Calculated properties

Q: What does PBE0-D3(BJ) give for the gas-phase reaction Si(iPr)F3 → SiHF3 + propene?
A: The magnitude of the transition state's imaginary frequency is 618 cm-1, the C-H distance in the transition state (breaking bond) is 1.771 Å, the Si-C distance in the transition state (breaking bond) is 2.104 Å and the Si-H distance in the transition state (forming bond) is 1.574 Å.

Q: What does PBEsol give for polar orthorhombic (Pca21) ZrO2 with Be on 3.12% of the cation sites and compensating vacancies on 1.56% of the O sites ((111) film, in-plane biaxial strain +2%, a single quasi-random Zr31BeO63 configuration) (remark: not checked against measurements)?
A: The lattice constant a is 5.297 Å, the lattice constant b is 5.111 Å and the lattice constant c is 5.086 Å.